DFT results

We ran DFT (r2SCAN) on Cu on the Si site at the tetragonal MoSi$_{2}$(110)‖β-Si$_{3}$N$_{4}$(0001) coincidence interface (interfacial solute density of one atom per 0.53 nm², 3:1 surface cells in coincidence at 29.9°, Si$_{3}$N$_{4}$ side strained by 3.1% and 2.8%) (remark: not checked against measurements; an idealized interface, with no sites tried inside the Si3N4) and found that its segregation energy from a substitutional site in bulk MoSi2 (negative if bound) (most stable site) is 0.22 eV.